DFT results

crystal & symmetry & system & theory & remark & result \\
\hline
protonolysis reaction Ti(OH)I$_3$(g) + H$_2$O(g) → Ti(OH)$_2$I$_2$(g) + HI(g) & - & - & ωB97X-D3(BJ) & a structure keeps a stray imaginary mode & first reactant's reacting Ti–I bond length 2.51 angstrom; first-reactant Mayer bond order for the Ti–I bond that undergoes reaction 1.23; Hirshfeld charge of Ti in the first reactant 0.32 e \\
rhombohedral LaAlO$_3$ & R$\bar{3}$c, rhombohedral & strontium-on-lanthanum substitution paired with a nitrogen-on-oxygen substitution, charge +2, atom: N with 2 O at 1.46 to 1.52 Å, 1 Al at 1.83 Å, 1 La at 2.40 Å and 1 Sr at 2.64 Å, part of the defect & r2SCAN & - & QTAIM atomic charge of N in the ground state -0.43 e \\
complexation equilibrium [Sn(SO$_4$)(H$_2$O)$_3$](aq) + SO$_4$²⁻(aq) ⇌ [Sn(SO$_4$)$_2$]²⁻(aq) + 3 H$_2$O & - & ligand, in any protonation state: sulfate & r2SCAN-D4/SMD//B3LYP-D4 with no outer waters & the same calculation in ωB97M-V/SMD missed its lab check; the method's mean absolute error on like measurements is 10.1 log units & binding constant expressed as log10 K at 25 °C 9.4 \\
In-Ga-O in the amorphous phase (In:Ga at. ratio 1:1) & - & O atom (bonded to 2 In and 2 Ga; 2.89 Å from the defect) at an O vacancy (charge 0; the missing O was bonded to 3 Ga; nearest metals Ga at 1.4 Å, Ga at 1.9 Å, Ga at 2.3 Å, In at 3.4 Å and Ga at 3.7 Å) & r2SCAN & such values missed their lab check; a learned potential made the glass & ¹⁷O quadrupole coupling constant (C_Q) 3.68 MHz; η$_Q$ 0.30 \\
In-Zn-O in the amorphous phase (In:Zn at. ratio 1:5) & - & Zn atom (bonded to 3 O and 1 H; to 4 O without the defect; 1.76 Å from the defect) at an O vacancy holding two H (charge +2; as one H on metal and a hydroxyl; the missing O was bonded to 2 In and 2 Zn; nearest metals Zn at 1.9 Å, Zn at 1.9 Å, In at 2.6 Å, In at 2.9 Å and Zn at 3.3 Å) & r2SCAN & not checked against measurements; a learned potential made the glass; without the cell's charged background, about 0.2 eV higher per unit of positive charge; with the core hole its sign may differ & initial-state chemical shift of the Zn 1s binding energy from its mean in the defect-free film 0.48 eV; initial-state contribution to the Zn 1s binding energy shift, referenced to the same atom with no defect present 0.63 eV \\
4H-SiC & - & vanadium-on-silicon substitution paired with a sulfur-on-carbon substitution, 4H polytype, charge +2, spin 1/2, on the quasi-cubic site of C and the quasi-cubic site of Si, about Cs symmetry, nucleus: Si with 4 C at 1.86 to 1.90 Å, 3.23 Å from the atom with the most spin, mean of 2 alike & DD-PBE0 on HSE06 geometries & - & Voronoi spin population of the atom 0.004 electrons \\
tetragonal Al$_3$Ti & I4/mmm, tetragonal & freestanding 0.43-nm-diameter nanowire oriented along the [001] direction, D022, Al$_6$Ti$_2$ per repeat unit, i.e. 8 atoms & r2SCAN & partly reconstructed from the ideal cut; magnetic here, unlike the bulk, perhaps spuriously & average bond length change upon relaxation from the ideal cut -2.2 %; largest center-to-center distance between atoms across the nanowire 2.8 angstrom \\
sphalerite-type CdTe & - & ruthenium-on-cadmium substitution, net spin moment: 0 μB for charge +2, 1 μB for charge +1 & DD-r2SCAN & from an extrapolated curve; such barriers missed their lab check, and real ones can be far lower & classical electron capture barrier at charge +2 from the configuration coordinate diagram 1.47 eV \\
gas-phase ligand exchange between MoH$_3$Cl$_2$ and AlH$_3$ to form MoH$_4$Cl and AlH$_2$Cl & - & - & ωB97X-D3(BJ) & - & interatomic distance R(Mo-H) of the newly created bond in the first product 1.64 angstrom; first-product Mayer bond order for the newly created Mo–H bond 0.92; Hirshfeld charge q(Mo) in the first product 0.52 e; length of the newly formed Al–Cl bond in the second product 2.10 angstrom; Mayer bond order (MBO) of the newly formed Al–Cl bond in the second product 1.18; charge on the aluminum centre in the second product by Hirshfeld partitioning 0.52 e \\
cleavage of the Sn–O bond by H$_3$PO$_4$ in water for the Sn(OH)$_3$-OSn(OH)$_3$ cluster model of SnO$_2$ & - & explicit solvation by 2 further H2O, 1 mol dm⁻³ etchant, mechanism in which the metal first coordinates the new ligand & ωB97M-V/SMD//B3LYP-D4 & this method missed its lab check; no saddle was found, so a constrained structure stands in for it; includes the metal's uptake of water; the metal may hold too few waters; forms with a further bridge, which can be much lower, were left out & Gibbs free energy of TS2 (Sn–O bond formation) relative to the separated reactants at 25 °C -97.0 kJ mol⁻¹; Gibbs energy ΔG of the Sn–O bond-breaking transition state TS3 at 25 °C referenced to infinitely separated reactants -65.8 kJ mol⁻¹ \\
Ru & P63/mmc & ordered alloy with Al on 1 of 16 Ru sites, neutral Ru15Al cell of symmetry P-6m2, in tension along [0001], other stresses relaxed & RPBE & - & true tensile stress at 12.5% strain 30.1 GPa; true tensile stress at 15% strain 29.8 GPa; true tensile stress at 17.5% strain 28.4 GPa \\
hexagonal La$_2$O$_3$ & P$\bar{3}$m1, trigonal & hydrogen at an interstitial site paired with an oxygen vacancy defect, charge -3, spin 1, on the O site with 4 La at a mean 2.39 Å, about C3v symmetry, nucleus: O with 4 La at 2.30 to 2.50 Å, 2.5 Å from the atom with the most spin, mean of 3 alike & HSE06 & not fully relaxed & smallest-magnitude principal value of the ¹⁷O hyperfine tensor 1.02 MHz; principal component of A(¹⁷O) with the second-largest magnitude -1.54 MHz; ¹⁷O HFC principal value A$_{ii}$ (greatest in magnitude) -4.60 MHz; A$_{iso}$^core(¹⁷O) 1.91 MHz \\
wurtzite GaN & P63mc & Mn on Ga's site next to interstitial N, charge -1, spin 2, about Cs symmetry, nucleus: Ga with 4 N at 1.85 to 1.94 Å, 3.36 Å from the atom with the most spin, mean of 2 alike & r2SCAN on HSE06 geometries & - & ⁶⁹Ga quadrupole coupling constant -15.1 MHz; Voronoi spin population of the atom 0.005 electrons \\
dissociation of adsorbed AlH$_2$(CH$_2$CHCH$_2$) into adsorbed AlH$_2$ and CH$_2$CHCH$_2$ on the Al-terminated NiAl(100) surface & - & - & harmonic transition-state theory on rev-vdW-DF2 & this method missed its lab check on barriers; the saddle has no imaginary mode on a rigid slab; the barrier may be too low, as DFT didn't follow the whole path & log10 k$_{fwd}$ (s⁻¹) at 200 °C 10.5; log10 k$_{fwd}$ (s⁻¹) at 300 °C 10.9; log10 k$_{fwd}$ (s⁻¹) at 400 °C 11.2; log10 k$_b$ (s⁻¹ per site, unit coverages) at 300 °C 6.1; log₁₀ of the surface reaction probability per collision from the gas phase at 300 °C 0.0 \\
w-Al$_{0.75}$Sc$_{0.25}$N with mutually compensating cation and nitrogen vacancies (2.08% and 2.08% of the respective sublattices) & - & stress-free, Al$_{35}$Sc$_{12}$N$_{47}$ SQS supercell, one configuration & HSE06 on r2SCAN+rVV10 geometries & this method missed its lab check & computed band gap (counting any defect levels) 2.28 eV \\
an N vacancy with added 2 H near the interface of Si3N4 on Si(001) & - & 2.1 Å into the amorphous Si3N4 from interface 1 & r2SCAN & one site in one model; the defect moves or rebonds away from this site; not checked against measurements & E$_{bind}$(2 H) referenced to free atoms, positive for binding, q = +1 for both initial and final states 4.49 eV \\